Crystal  System  Functional  Remark  Principal ¹³C hyperfine value (smallest in size) [MHz]  Principal ¹³C hyperfine value (middle in size) [MHz]  Principal ¹³C hyperfine value (largest in size) [MHz]  Core-polarization part of the isotropic ¹³C hyperfine coupling [MHz]
4H-SiC  carbon-site boron complexed with silicon-site vanadium, 4H polytype, charge -1, spin 1/2, on the quasi-cubic site of C and the quasi-cubic site of Si, about Cs symmetry, nucleus: C with 3 Si at 1.85 to 1.87 Å and 1 V at 1.97 Å, 1.97 Å from the atom with the most spin  HSE06  a mean over unlike nuclei or directions; sensitive to the k-mesh  -18.1  -18.7  -21.1  3.34